cubic Laves phase YPt2, after r2SCAN structural relaxation by r2SCAN+SOC => ρλ at constant λ 23.8 ×10⁻¹⁶ Ω m²
Mg2Ni3P (space group R-3m, No. 166) by PBEsol (remark: not checked against measurements) => ρ₀λ product along a (constant mean free path approximation) 16.2 ×10⁻¹⁶ Ω m², resistivity–mean free path product for transport along c, constant-λ approximation 5.94 ×10⁻¹⁶ Ω m², orientation-averaged ρ₀λ figure of merit in the constant-mean-free-path approximation 10.3 ×10⁻¹⁶ Ω m²
CaIrIn4 (space group Pmma, No. 51), relaxed using the r2SCAN functional, b the shortest axis and a the longest by PBEsol => ρ₀λ product along a (constant mean free path approximation) 36.5 ×10⁻¹⁶ Ω m², ρλ along the b axis at constant λ 21.0 ×10⁻¹⁶ Ω m², resistivity–mean free path product for transport along c, constant-λ approximation 37.1 ×10⁻¹⁶ Ω m², ρλ (constant λ, from direction-averaged σ) 29.5 ×10⁻¹⁶ Ω m²
covellite CuS (space group P63/mmc), r2SCAN structure by LAK => ρ₀λ product along a (constant mean free path approximation) 15.6 ×10⁻¹⁶ Ω m², resistivity–mean free path product for transport along c, constant-λ approximation 119 ×10⁻¹⁶ Ω m², ρλ (constant λ, from direction-averaged σ) 22.0 ×10⁻¹⁶ Ω m²